Simulation summary

1. MoO$_6$W (Pmc2$_1$), +1% strain applied along the [010] axis: rVV10 unit cell dimension a 3.739 angstrom, unit-cell edge length b 3.914 angstrom, c lattice constant 14.13 angstrom, mass density 6.037 g/cm3, average distance from each atom to its closest neighbor 1.789 angstrom, smallest first-neighbour distance of molybdenum 1.686 angstrom
2. WO3 (Pm-3m): RPBE (remark: doubtful: it includes the strain energy of another functional's geometry) formation energy per atom -1.97 eV per atom [measured: formation enthalpy = -843 kJ/mol (ReO3 type)]
3. Mo$_2$N$_3$V (P$\bar{3}$m1), under 1.5 GPa pressure: SevenNet-0 (machine-learned potential) mean atomic volume 9.7 Å³/atom
4. Hf2ZrSnO8 (P1): DFT-PBEsol longest Zr–neighbour distance in the first coordination sphere 2.300 angstrom